ZrNiGa (space group #194) by r²SCAN => shear modulus G 52 GPa, Young's modulus E 140 GPa
LaPtSn (space group #44) by r²SCAN => shear modulus G 34 GPa, Young's modulus E 90 GPa
Ca2In3 (space group #127) by r²SCAN => shear modulus G 21 GPa, Young's modulus E 54 GPa
ScRe2 (space group #227) by r²SCAN => shear modulus G 72.4 GPa, Young's modulus E 197 GPa
TlSbSe2 (space group #2) by r2SCAN+rVV10 => shear modulus G 11 GPa, Young's modulus E 29 GPa
C49 zirconium disilicide by GGA-PBE => shear modulus G 95.2 GPa, Young's modulus E 228 GPa [experiment: Young's modulus = 262.82 GPa (293 K)]
LaNdFe2O6 (space group #26) by r2SCAN+U => shear modulus G 85 GPa, Young's modulus E 220 GPa
NiAs-type platinum monobismuthide by r²SCAN => shear modulus G 32 GPa, Young's modulus E 88 GPa
TbH2Br (space group #166) by r2SCAN+rVV10 => shear modulus G 25 GPa, Young's modulus E 63 GPa
Pd7Ga2 (space group C2/m) by GGA-PBE => shear modulus G 31 GPa, Young's modulus E 88 GPa
LiPd2Zn (space group #225), no spin by r²SCAN => shear modulus G 55 GPa, Young's modulus E 144 GPa
Co2VO4 (space group #76) by r2SCAN+U => shear modulus G 62 GPa, Young's modulus E 167 GPa
YBO3 (yttrium borate) (space group #62) by r²SCAN => shear modulus G 52 GPa, Young's modulus E 139 GPa
AgIn3As2Te2 (space group #115) by r2SCAN+rVV10 => shear modulus G 19 GPa, Young's modulus E 50 GPa
CuSiO2F2 (space group #63) by r2SCAN+rVV10 => shear modulus G 30 GPa, Young's modulus E 78 GPa
NaBF4 (sodium fluoroborate) (space group #31) by r²SCAN => shear modulus G 11.4 GPa
LiAlO2 (lithium aluminum oxide) (space group #66) by r²SCAN => shear modulus G 136.7 GPa, Young's modulus E 324 GPa
MnBe3 (space group #194) by r²SCAN => shear modulus G 55 GPa, Young's modulus E 144 GPa
CaNi2Sn2 (space group #11) by GGA-PBE => shear modulus G 23.3 GPa, Young's modulus E 64 GPa
LiSc3Al2 (space group #164) by r²SCAN => shear modulus G 43 GPa, Young's modulus E 105 GPa
NaSbF6 (sodium hexafluoroantimonate(V)) (space group #148) by GGA-PBE => shear modulus G 6.3 GPa, Young's modulus E 14 GPa
EuRhCuP2 (space group #129) by r²SCAN => shear modulus G 37 GPa, Young's modulus E 94 GPa
MgGa3 (space group #139) by GGA-PBE => shear modulus G 13 GPa, Young's modulus E 35 GPa
MgNiO2 (space group #123) by r²SCAN => shear modulus G 122 GPa, Young's modulus E 301 GPa
Nb3Mo2N6 (space group P-6m2) by GGA-PBE => shear modulus G 205 GPa, Young's modulus E 507 GPa
D022 VNi3 (space group #139) by GGA-PBE => shear modulus G 102 GPa, Young's modulus E 264 GPa
GdTa4C5 (space group #12) by r²SCAN => shear modulus G 184.9 GPa, Young's modulus E 451 GPa
NiGaGe (space group #216) by r²SCAN => shear modulus G 43 GPa, Young's modulus E 116 GPa
Ca2AuZnGe2 (space group #26) by r²SCAN => shear modulus G 41 GPa, Young's modulus E 102 GPa
BaAl(BO3)F2 (BABF) (space group #176) by r2SCAN+rVV10 => shear modulus G 47 GPa, Young's modulus E 119 GPa
RbTl2WO3F3 (space group R3) by r2SCAN+rVV10 => shear modulus G 10 GPa, Young's modulus E 28 GPa
NiHf2N2 (space group #139) by r²SCAN => shear modulus G 152 GPa, Young's modulus E 381 GPa